Cs3Fe2Te4F in Imm2 by r²SCAN linear response => magnon bandwidth from linear-response theory 132 meV, Weiss constant θ from linear-response Jij -1036 K, magnon velocity from linear response 58.9 km/s
LiBeB3N4 in Cm by r²SCANh => net spin moment 0.00 μB/atom